Calculated properties

At the DFT-HSE06 level, C on O's site next to Sr on Hf's site in HfO2 in Pca21 (in its lowest form at each charge) (remark: not checked against measurements) shows a minimum principal component of the elastic dipole tensor for q = 0 (positive = expansive) of 13.2 eV, a second-largest principal component of the elastic dipole tensor for charge state 0 (positive if the defect expands the lattice) of 18.0 eV and a largest principal value of the elastic dipole tensor in charge state 0 (positive for lattice expansion) of 27.4 eV.